With PBEsol, we obtain for Ga on the Zn site in Au1 Cu2 Zn1 in P4/mmm (substituted fraction x = 1/8) an energy of substitution of 0.03 eV.
Calculations on Si on the Ge site in Al3 Ge2 Sc3 Zn1 in P31m (substituted fraction x = 1/6) with HSE06 yield an energy of substitution of 0.08 eV.
With HSE06, we obtain for Pd on the Cu site in Ag1 Cu1 Sc1 Y1 in P4mm (substituted fraction x = 1/8) an energy of substitution of -1.59 eV.
Calculations on Sn substituting for As in lautite (CuAsS) in Pnma (1 in 16) with PBEsol yield an energy of substitution of -0.18 eV.
Calculations on H on the O site in reidite (ZrSiO4) (substituted fraction x = 1/16) with PBEsol yield an energy of substitution of 5.92 eV.
With HSE06, we obtain for Bi on the Ti site in B2 O6 Sn1 Ti1 in R-3 (substituted fraction x = 1/4) (remark: doubtful: the cells may differ in a second way, such as a distortion that only some of them made, so their differences needn't come from the stated change) an energy of substitution of 6.63 eV.
With r²SCAN+rVV10, we obtain for Pd substituting for Fe (8-fold site) in Fe3Al2Si3 in P-1 (1 in 12) an energy of substitution of 0.52 eV.
Calculations on Pb on the Ba site (site 2 of 2) in Ba2 Bi1 Nb1 O6 in C2/c (substituted fraction x = 1/8) with MS1 (remark: doubtful: it includes the strain energy of another functional's geometry) yield an energy of substitution of 4.17 eV.
With HSE06, we obtain for Au substituting for Mg (4-fold site) in Mg9Si5 in P63/m (1 in 18) (remark: doubtful: it includes the strain energy of another functional's geometry) an energy of substitution of 0.06 eV.
With PET-OMat-S (machine-learned potential), we obtain for P on the S site in In3 S1 Se2 in C2/m (substituted fraction x = 1/6) (remark: doubtful: it includes the strain energy of another functional's geometry) an energy of substitution of 1.60 eV.
Calculations on S substituting for C (site 2 of 2) in TiMoC in R3m (1 in 8) with r²SCAN+SOC (remark: doubtful: it includes the strain energy of another functional's geometry) yield an energy of substitution of 0.64 eV.
Calculations on Hf on the Mg site in wurtzite-stannite MgCu2SiS4 (substituted fraction x = 1/4) with HSE06 yield an energy of substitution of 2.62 eV.
Calculations on Hg on the In site in Al1 As1 In2 N2 in Imm2 (substituted fraction x = 1/10) with HSE06 yield an energy of substitution of 2.09 eV.
With SevenNet-0 (machine-learned potential), we obtain for Al on the Si site (site 5 of 6) in Si8 Ti3 V1 in C2 (substituted fraction x = 1/24) an energy of substitution of 0.38 eV.
Calculations on As on the S site (site 4 of 6) in S6 Se2 Sn3 Zr1 in P3m1 (substituted fraction x = 1/18) with rVV10 yield an energy of substitution of 1.88 eV.
Calculations on Mn on the Cr site in Cr1 F5 in Pbcm (substituted fraction x = 1/4) with r²SCAN+rVV10 (remark: doubtful) yield an energy of substitution of 1.42 eV.
Calculations on Ba substituting for Fr in Fr2Pd3Te4 in Fmmm (1 in 8) with PBEsol yield an energy of substitution of -0.49 eV.
Calculations on Cu on the Mn site (next to 8 Mn) in Co1 Mn3 in Fm-3m (substituted fraction x = 1/24) with PBEsol (remark: doubtful) yield an energy of substitution of 0.52 eV.
Calculations on P on the O site (2-fold site) in In2 O7 Ti2 in C2/m (substituted fraction x = 1/21) with r2SCAN yield an energy of substitution of 6.90 eV.
Calculations on Zn on the In site (site 1 of 5) in Ag1 Ba2 In7 in C222 (substituted fraction x = 1/21) with r²SCAN+SOC (remark: doubtful: it includes the strain energy of another functional's geometry) yield an energy of substitution of 0.32 eV.
With PET-MAD-S 1.6 (machine-learned potential), we obtain for Ge on the Sn site in Hf5 Sb2 Sn1 in C2/c (substituted fraction x = 1/4) an energy of substitution of -0.83 eV.
Calculations on Zn substituting for In in Au5InGe in P4/mmm (1 in 4) with r2SCAN yield an energy of substitution of 0.11 eV.
With LDA, we obtain for N on the S site in S1 Ti1 in P-6m2 (substituted fraction x = 1/18) (remark: doubtful: it includes the strain energy of another functional's geometry) an energy of substitution of 1.13 eV.
Calculations on Ta substituting for Y (site 1 of 2) in YSi3 in I4/mmm (1 in 8) with PBEsol yield an energy of substitution of 2.23 eV.